According to LAK on r2SCAN geometries, an O atom (neighbours Ga at 1.83 Å (which has 2 O), Zn at 1.87 Å (3 O), Zn at 1.98 Å (4 O); 2.76 Å from the defect) at an O vacancy holding one H (charge 0; as H on metal; the missing O was bonded to 2 Ga and 1 Zn; nearest metals Ga at 2.1 Å, Ga at 2.5 Å, Zn at 2.7 Å, Ga at 3.4 Å and In at 3.4 Å) in amorphous InGaZnO4 with a low mass density of 5.24 g cm⁻³ (remark: a learned potential made the glass; this form is never the stable one in HSE06) has a spin-up minus spin-down s-electron count in the atomic PAW sphere of 0.008 electrons and a p-projected spin density integrated over the atomic PAW sphere of 0.094 electrons.